transition-state theory on r²SCAN+rVV10 (no better than guessing on published processes) predicts that the initial uptake of HfCl4 after the inhibitor bis(dimethylamino)dimethylsilane (100 Pa; a layer with a one-molecule gap in each cell wherever it stays) on clean copper (111) versus OH-terminated amorphous Al₂O₃ (7.2 OH/nm²) (precursor at 10 Pa) (remark: this method missed its lab check on sticking probabilities; first steps on ideal surfaces, not a film's selectivity; one patch of a glass that a learned potential made; the limits are for a further step that takes 1 s or no time; the slab has a lower form; this approach missed its lab check on selectivity) has a lower limit of log_10[R_uptake(Cu(111))/R_uptake(Al₂O₃)] at 150 °C of -3.0 and a log10(uptake rate on Cu(111) / uptake rate on Al₂O₃) at 150 °C, upper limit of 0.0.